Computed values

K4 S6 Si1 Ti1 (Cm)
functional: DFT (r2SCAN)
density: 2.09 g/cc
E_compound − E_competing phases: 6 meV per atom
cohesive energy (E_coh): 3.99 eV/atom